Calculated properties

compound	symmetry	case	functional	remark	result
BCl3 adsorbed on α-cristobalite SiO2(101) with 4.9 NH2 per nm²	-	coverage 0.61 per nm², intact	rev-vdW-DF2//r²SCAN+rVV10	not checked against measurements; the surface is metastable, as it has a lower form	binding energy to the surface (negative if bound) -1.51 eV
Aurivillius-phase Ta₂Bi₂SrO₉	Cmc2₁	strontium-site sodium	DFT-HSE06	-	d_NN(Na–O) at q = +1 2.46 angstrom; off-center distance of the Na dopant, charge state +1 0.14 angstrom; d_NN(Na–O) at q = -1 2.54 angstrom; off-center distance of the Na dopant, charge state -1 0.07 angstrom
NiCl2(10-14) with one added NiCl2 unit	-	reaction Ni* + 2 Cl* + HBr(g) → NiClBr(g) + HCl(g) at the added Ni atom (originally bonded to 4 Cl), 1.44 nm² cell	rev-vdW-DF2//r²SCAN+rVV10	r2SCAN+rVV10 missed its lab check on which materials etch; its electronic state is in doubt	overall reaction energy, normalised to the number of atoms removed 0.89 eV
NiSi₂	Fm3̄m	germanium hopping between interstitial positions	DFT-r2SCAN	not checked against measurements	E_m (3D) 1.07 eV; dissolution energy of Ge at the rate-limiting saddle point (reference: bulk germanium) 5.95 eV
gaseous GaH3(NHMe2)	-	name: (dimethylamine)trihydridogallium	binary-encounter-Bethe (BEB) theory on G0W0 levels//ωB97X-D3(BJ)	this method missed its lab check	σ_max (total electron-impact ionization) 12.9 Å²
Fe adatom on bare InP(110)	-	including any reaction with the surface	r²SCAN+rVV10	this method missed its lab check; an atom lies within the surface; it reacts with the surface, and a lower structure may well be missing	E_bind vs. free atom (> 0 if bound) 3.70 eV
hydroxylated (010) surface of β-Ga₂O₃ with terminal and bridging OH densities of 5.8 and 5.8 nm⁻², respectively	-	reaction O-H* + WF6 → O-WF5* + HF (first ligand exchange), 1.37 nm² cell	transition-state theory on ωB97M-V//r²SCAN+rVV10	r2SCAN+rVV10 missed its lab check on barriers; a higher saddle may lie on the way; a lower path may exist; a more strongly bound state lies off this path	log10 of the rate constant in s⁻¹ from the adsorbed state at 100 °C 4.6; log10 of the rate constant in s⁻¹ from the adsorbed state at 200 °C 6.3; log10 of the rate constant in s⁻¹ from the adsorbed state at 300 °C 7.3; log10 of the rate constant in s⁻¹ from the adsorbed state at 400 °C 8.1
adlayer of RuCp on Al/Ru-terminated RuAl(110)	-	1.01 nm² cell	RPBE//rev-vdW-DF2	not checked against measurements; a forced packing, past saturation	adlayer formation energy per adsorbate at 4.9/nm², with bulk Ru, gaseous CH₄ and gaseous H₂ as reference states 7.69 eV